compound  symmetry  case  functional  result
orthorhombic Al1 Cu1 Nb1  Imma, orthorhombic  on the lattice of ZrCuAl  PBEsol+SOC  density of states within about 0.2 eV of the Fermi energy 0.613 states/eV per atom
rhombohedral Mo1 N2 Nb1  R-3m, rhombohedral  -  optB88-vdW  density of states within about 0.2 eV of the Fermi energy 0.704 states/eV per atom; mean Fermi speed 4.988 10⁵ m/s
trigonal C1 Ge4 Si1  P3m1, trigonal  -3% biaxial strain in the (0001) plane  HSE  density of states within about 0.2 eV of the Fermi energy 0.116 states/eV per atom
PtAu  Pm-3m  -  HSE12s  density of states within about 0.2 eV of the Fermi energy 0.522 states/eV per atom; mean Fermi speed 6.408 10⁵ m/s